Simulation summary

Q: What does r2SCAN give for a Ga atom (bonded to 4 O; to 5 O without the defect; 2.36 Å from the defect) at an O vacancy (charge +2; the missing O was bonded to 1 In and 2 Ga; nearest metals Ga at 2.3 Å, Ga at 2.4 Å, In at 2.4 Å, Ga at 3.1 Å and Ga at 3.1 Å) in amorphous In-Ga oxide (In:Ga = 2:1) (remark: such values missed their lab check; a learned potential made the glass; the structure isn't a minimum in HSE06; includes a lasting rearrangement of the glass)?
A: The ⁷¹Ga QCC (C_Q) is 42.6 MHz and the quadrupole asymmetry parameter η is 0.40.

Task: estimate the r2SCAN result for a Ga atom (bonded to 4 O at 1.82 to 1.84 Å) in In-Ga-Zn oxide (amorphous, 2:2:1 metal atomic ratio) (defect-free quenched configuration #4) (remark: such values missed their lab check; a learned potential made the glass).
Answer: ⁷¹Ga QCC (C_Q) -15.4 MHz and quadrupole asymmetry parameter η 0.39

Task: estimate the HSE06 on r²SCAN geometries result for a Ga atom (bonded to 4 O; 3.74 Å from the defect) at an O vacancy holding one H (charge -1; as H on metal; the missing O was bonded to 1 In and 2 Ga; nearest metals Ga at 1.4 Å, In at 1.9 Å, Ga at 2.1 Å, In at 3.4 Å and Ga at 3.5 Å) in amorphous In-Ga-Zn oxide (In:Ga:Zn = 1:4:1) (remark: such values missed their lab check; a learned potential made the glass; metals trap two of the electrons, and in HSE06 such forms are almost never as stable as charge +1).
Answer: ⁷¹Ga QCC (C_Q) -16.6 MHz

Q: What does r2SCAN give for a Ga atom (bonded to 4 O; 3.98 Å from the defect) at an O vacancy holding one H (charge -1; as H on metal; the missing O was bonded to 2 Ga and 1 Zn; nearest metals Ga at 1.6 Å, Ga at 1.7 Å, Zn at 2.1 Å, Zn at 2.6 Å and Zn at 3.5 Å) in amorphous gallium-zinc oxide (1:2 Ga:Zn) (remark: such values missed their lab check; a learned potential made the glass; metals trap two of the electrons, and in HSE06 such forms are almost never as stable as charge +1)?
A: The ⁷¹Ga QCC (C_Q) is -20.0 MHz and the quadrupole asymmetry parameter η is 0.84.

Task: estimate the LAK on r²SCAN geometries result for a Ga atom (bonded to 5 O; 3.78 Å from the defect) at an O vacancy holding one H (charge -1; as H on metal; the missing O was bonded to 2 In and 1 Ga; nearest metals In at 1.9 Å, In at 2.1 Å, Ga at 2.9 Å, In at 3.1 Å and Ga at 3.2 Å) in In-Ga-Zn oxide (amorphous, 4:2:3 metal atomic ratio) (remark: such values missed their lab check; a learned potential made the glass; it may ionize in a larger cell; metals trap two of the electrons, and in HSE06 such forms are almost never as stable as charge +1; includes a lasting rearrangement of the glass; the sign means little, as η is near 1).
Answer: ⁷¹Ga QCC (C_Q) -20.5 MHz

Task: estimate the HSE06 on r²SCAN geometries result for a Ga atom (bonded to 5 O; 3.35 Å from the defect) at interstitial H (charge +1; as a hydroxyl; nearest metals Ga at 2.4 Å, Ga at 2.6 Å, Ga at 2.6 Å, Ga at 3.1 Å and Ga at 3.4 Å) in amorphous Ga2O3 (remark: such values missed their lab check; a learned potential made the glass; includes a lasting rearrangement of the glass).
Answer: ⁷¹Ga QCC (C_Q) -7.4 MHz

Q: What does LAK on r²SCAN geometries give for a Ga atom (bonded to 6 O; to 5 O without the defect; 3.61 Å from the defect) at an O vacancy (charge 0; the missing O was bonded to 3 In and 1 Zn; nearest metals In at 1.5 Å, In at 2.0 Å, In at 2.4 Å, Zn at 2.5 Å and Zn at 3.1 Å) in amorphous InGaZnO4 (remark: such values missed their lab check; a learned potential made the glass)?
A: The ⁷¹Ga QCC (C_Q) is -23.4 MHz.

Q: What does r2SCAN give for a Ga atom (bonded to 5 O; to 4 O without the defect; 3.54 Å from the defect) at an O vacancy (charge +2; the missing O was bonded to 2 In and 2 Ga; nearest metals In at 2.2 Å, Ga at 2.2 Å, Ga at 2.3 Å, In at 2.4 Å and In at 3.0 Å) in In-Ga-Zn oxide (amorphous, 3:2:1 metal atomic ratio) (remark: such values missed their lab check; a learned potential made the glass; includes a lasting rearrangement of the glass)?
A: The ⁷¹Ga QCC (C_Q) is -20.8 MHz and the quadrupole asymmetry parameter η is 0.26.

Task: estimate the r2SCAN result for a Ga atom (bonded to 5 O; 3.99 Å from the defect) at interstitial H (charge -1; as a hydroxyl; nearest metals Zn at 2.3 Å, Zn at 2.5 Å, Zn at 2.6 Å, In at 2.9 Å and Zn at 2.9 Å) in amorphous In-Ga-Zn oxide (In:Ga:Zn = 1:1:2) (remark: such values missed their lab check; a learned potential made the glass; it may ionize in a larger cell; metals trap two of the electrons, and in HSE06 such forms are almost never as stable as charge +1; includes a lasting rearrangement of the glass).
Answer: ⁷¹Ga QCC (C_Q) -22.3 MHz and quadrupole asymmetry parameter η 0.63

Task: estimate the r2SCAN result for a Ga atom (bonded to 4 O; 3.95 Å from the defect) at an O vacancy holding two H (charge 0; as two H on metals; the missing O was bonded to 1 In and 3 Ga; nearest metals Ga at 2.1 Å, Ga at 2.1 Å, In at 2.3 Å, Ga at 2.8 Å and In at 3.5 Å) in amorphous In-Ga oxide (In:Ga = 1:5) (remark: such values missed their lab check; a learned potential made the glass).
Answer: ⁷¹Ga QCC (C_Q) -18.9 MHz and quadrupole asymmetry parameter η 0.37

Task: estimate the LAK on r²SCAN geometries result for a Ga atom (bonded to 5 O; 3.18 Å from the defect) at an O vacancy (charge 0; the missing O was bonded to 2 Ga and 1 Zn; nearest metals Ga at 1.5 Å, Ga at 1.7 Å, Zn at 2.2 Å, Ga at 3.2 Å and Ga at 3.3 Å) in amorphous gallium-zinc oxide (2:1 Ga:Zn) (remark: such values missed their lab check; a learned potential made the glass).
Answer: ⁷¹Ga QCC (C_Q) 14.1 MHz

Q: What does r2SCAN give for a Ga atom (bonded to 4 O; 3.49 Å from the defect) at an O vacancy (charge +2; the missing O was bonded to 1 Ga and 2 Zn; nearest metals Zn at 2.4 Å, Zn at 2.5 Å, Ga at 2.7 Å, In at 2.9 Å and Ga at 3.4 Å) in In-Ga-Zn oxide (amorphous, 5:1:3 metal atomic ratio) (remark: such values missed their lab check; a learned potential made the glass)?
A: The ⁷¹Ga QCC (C_Q) is 24.8 MHz and the quadrupole asymmetry parameter η is 0.75.

Q: What does HSE06 on r²SCAN geometries give for a Ga atom (neighbours O at 1.83, 1.88 and 1.88 Å; H at 1.58 Å; nearest metal Zn at 2.89 Å; 1.58 Å from the defect) at an O vacancy holding one H (charge +1; as H on metal; the missing O was bonded to 1 In, 2 Ga and 1 Zn; nearest metals Ga at 1.8 Å, Zn at 2.0 Å, Ga at 2.3 Å, In at 2.6 Å and In at 3.3 Å) in In-Ga-Zn oxide (amorphous, 2:1:3 metal atomic ratio) (remark: such values missed their lab check; a learned potential made the glass)?
A: The ⁷¹Ga QCC (C_Q) is -14.0 MHz and the quadrupole asymmetry parameter η is 0.58.

Q: What does HSE06 on r²SCAN geometries give for a Ga atom (bonded to 4 O; to 5 O without the defect; 2.44 Å from the defect) at an O vacancy (charge 0; the missing O was bonded to 2 In, 1 Ga and 1 Zn; nearest metals Zn at 1.4 Å, In at 2.3 Å, In at 2.4 Å, Ga at 2.4 Å and Zn at 3.5 Å) in In-Ga-Zn oxide (amorphous, 2:1:1 metal atomic ratio) (remark: such values missed their lab check; a learned potential made the glass; it may ionize in a larger cell)?
A: The ⁷¹Ga QCC (C_Q) is 22.3 MHz.

Q: What does HSE06 on r²SCAN geometries give for a Ga atom (bonded to 4 O; 2.81 Å from the defect) at an O vacancy holding one H (charge -1; as H on metal; the missing O was bonded to 1 In and 2 Ga; nearest metals Ga at 1.8 Å, Ga at 1.8 Å, In at 2.1 Å, Ga at 3.6 Å and Ga at 3.6 Å) in amorphous In-Ga-Zn oxide (In:Ga:Zn = 2:3:1) (remark: such values missed their lab check; a learned potential made the glass; it may ionize in a larger cell; metals trap two of the electrons, and in HSE06 such forms are almost never as stable as charge +1)?
A: The ⁷¹Ga QCC (C_Q) is 13.2 MHz.

Q: What does r2SCAN give for a Ga atom (bonded to 5 O; 2.93 Å from the defect) at interstitial H (charge -1; as a hydroxyl; nearest metals Ga at 2.5 Å, In at 2.6 Å, Ga at 2.6 Å, In at 2.8 Å and Ga at 2.9 Å) in amorphous indium-gallium oxide (1:2 In:Ga) (remark: such values missed their lab check; a learned potential made the glass; metals trap two of the electrons, and in HSE06 such forms are almost never as stable as charge +1; includes a lasting rearrangement of the glass)?
A: The ⁷¹Ga QCC (C_Q) is 19.6 MHz and the quadrupole asymmetry parameter η is 0.83.

Q: What does HSE06 on r²SCAN geometries give for a Ga atom (with a share of the trapped electrons; neighbours O at 1.82, 1.86 and 1.91 Å; nearest metal In at 2.71 Å; 1.48 Å from the defect) at an O vacancy (charge 0; the missing O was bonded to 1 In, 1 Ga and 2 Zn; nearest metals Ga at 1.5 Å, In at 2.0 Å, Zn at 2.1 Å, Zn at 2.8 Å and Zn at 2.9 Å) in In-Ga-Zn oxide (amorphous, 5:1:6 metal atomic ratio) (remark: such values missed their lab check; a learned potential made the glass)?
A: The ⁷¹Ga QCC (C_Q) is 14.2 MHz and the quadrupole asymmetry parameter η is 0.32.

Task: estimate the LAK on r²SCAN geometries result for a Ga atom (bonded to 4 O; 3.65 Å from the defect) at an O vacancy (charge 0; the missing O was bonded to 1 Ga and 3 Zn; nearest metals Zn at 1.5 Å, Ga at 1.5 Å, Zn at 2.0 Å, Zn at 2.3 Å and Zn at 3.4 Å) in In-Ga-Zn oxide (amorphous, 1:3:6 metal atomic ratio) (remark: such values missed their lab check; a learned potential made the glass).
Answer: ⁷¹Ga QCC (C_Q) -15.1 MHz

Q: What does LAK on r²SCAN geometries give for a Ga atom (bonded to 5 O; 3.71 Å from the defect) at interstitial H (charge -1; as H on metal; nearest metals Ga at 1.7 Å, Ga at 1.8 Å, In at 2.7 Å, Zn at 3.0 Å and Ga at 3.3 Å) in In-Ga-Zn oxide (amorphous, 2:1:2 metal atomic ratio) (remark: such values missed their lab check; a learned potential made the glass; usually not the lowest form at this charge)?
A: The ⁷¹Ga QCC (C_Q) is -17.1 MHz.

Task: estimate the HSE06 on r²SCAN geometries result for a Ga atom (bonded to 4 O at 1.78 to 1.97 Å) in amorphous gallium-zinc oxide (1:5 Ga:Zn) (defect-free quenched configuration #1) (remark: such values missed their lab check; a learned potential made the glass).
Answer: ⁷¹Ga QCC (C_Q) 28.0 MHz

Task: estimate the LAK on r²SCAN geometries result for a Ga atom (with a share of the trapped electrons; neighbours O at 1.85, 1.89 and 1.90 Å; nearest metal In at 2.50 Å; 2.46 Å from the defect) at interstitial H (charge -1; as a hydroxyl; nearest metals Ga at 2.5 Å, Ga at 2.5 Å, In at 2.5 Å, In at 2.6 Å and In at 2.7 Å) in amorphous indium-gallium oxide (3:1 In:Ga) (remark: such values missed their lab check; a learned potential made the glass; metals trap two of the electrons, and in HSE06 such forms are almost never as stable as charge +1).
Answer: ⁷¹Ga QCC (C_Q) -20.7 MHz and quadrupole asymmetry parameter η 0.78

Q: What does r2SCAN give for a Ga atom (bonded to 4 O; 3.85 Å from the defect) at an O vacancy holding one H (charge -1; as H on metal; the missing O was bonded to 4 Zn; nearest metals Zn at 1.5 Å, Zn at 1.7 Å, In at 2.1 Å, Zn at 2.7 Å and Zn at 3.3 Å) in In-Ga-Zn oxide (amorphous, 1:1:4 metal atomic ratio) (remark: such values missed their lab check; a learned potential made the glass; it may ionize in a larger cell; metals trap two of the electrons, and in HSE06 such forms are almost never as stable as charge +1)?
A: The ⁷¹Ga QCC (C_Q) is -13.7 MHz and the quadrupole asymmetry parameter η is 0.59.

Q: What does r2SCAN give for a Ga atom (bonded to 4 O at 1.81 to 1.85 Å) in amorphous In-Ga oxide (In:Ga = 1:1) (defect-free, quenched sample 4) (remark: such values missed their lab check; a learned potential made the glass)?
A: The ⁷¹Ga QCC (C_Q) is 12.8 MHz and the quadrupole asymmetry parameter η is 0.34.

Task: estimate the HSE06 on r²SCAN geometries result for a Ga atom (bonded to 4 O at 1.83 to 1.90 Å) (the higher in coupling of 2 such) in In-Ga-Zn oxide (amorphous, 3:1:2 metal atomic ratio) (defect-free quenched configuration #7) (remark: such values missed their lab check; a learned potential made the glass).
Answer: ⁷¹Ga QCC (C_Q) 19.4 MHz